DFT results

Within HSE06-D3(BJ)//r2SCAN+rVV10, the etch reaction NiCl2(s) + NH3(g) → NiCl2(NH3)(g) of bulk NiCl2 [R-3m] (remark: only r2SCAN+rVV10 has a lab check's verdict) is found to have an overall energy of reaction per atom etched of 1.28 eV.

Within DFT-r2SCAN, an O atom (bonded to 1 In and 3 Zn; 3.36 Å from the defect) at an O vacancy (charge +2; the missing O was bonded to 3 In and 1 Zn; nearest metals Zn at 2.1 Å, In at 2.2 Å, In at 2.5 Å, In at 2.7 Å and Zn at 3.4 Å) in In-Zn-O in the amorphous phase (In:Zn at. ratio 1:1) (remark: not checked against measurements; a learned potential made the glass; without the cell's charged background, about 0.2 eV higher per unit of positive charge; with the core hole its sign may differ) is found to have an initial-state O 1s core-level binding energy shift relative to the O average in the defect-free film of -0.49 eV and an O 1s BE shift (initial state only, same atom, defective minus pristine) of -0.07 eV.

pseudomorphic Os on Ni(111) was studied in RPBE (remark: the same calculation in r2SCAN+rVV10 missed its lab check on wetting; the program warned about an electronic state), where its energy change per atom on transferring metal from its unstrained bulk to monolayer 1 (negative when it wets) equals 0.85 eV, its change in surface energy on adding the first monolayer, relative to the bulk metal equals 2.50 J/m2 and its cohesive energy per atom of the first monolayer on the substrate, including film–substrate bonding, vs. free atoms (positive = bound) equals 6.74 eV.

B at an interstitial site in sinoite (disilicon dinitride oxide) was studied in r2SCAN with HSE06 band edges (remark: a lower state may be missing; the host's gap may be too narrow), where its (+2/+1) defect level above the top of the valence band equals 1.98 eV, its (+2/+1) defect level below the bottom of the conduction band equals 4.63 eV, its (+1/0) defect level above the top of the valence band equals 2.28 eV, its (+1/0) defect level below the bottom of the conduction band equals 4.33 eV, its (0/-1) defect level above the top of the valence band equals 3.39 eV and its (0/-1) defect level below the bottom of the conduction band equals 3.23 eV.